Calculated properties

HSE06 predicts that the F(C)-Mg(Si) associate in 4H-SiC (4H polytype, charge 0, spin 1/2, on the hexagonal site of C and the quasi-cubic site of Si, about C1 symmetry, nucleus: Mg with 1 F at 2.06 Å and 3 C at 2.06 to 2.07 Å, part of the defect, 3.26 Å from the atom with the most spin) (remark: this charge is never the stable one) has a quadrupole coupling eQVzz/h of ²⁵Mg of 22.2 MHz, a field-gradient asymmetry η of 0.09, a net spin on the atom (in its Voronoi cell) of 0.029 electrons, a net p spin on the atom (in its PAW sphere) of 0.003 electrons and a net d spin on the atom (in its PAW sphere) of 0.001 electrons. HSE06 gives Pt on Mg's site in MgO [Fm-3m] (charge -1, spin 1/2, about D4h symmetry, nucleus: Mg with 6 O at 2.09 to 2.13 Å, 2.95 Å from the atom with the most spin, mean of 4 alike) a quadrupole coupling eQVzz/h of ²⁵Mg of -1.56 MHz, a field-gradient asymmetry η of 0.68 and a net spin on the atom (in its Voronoi cell) of -0.002 electrons.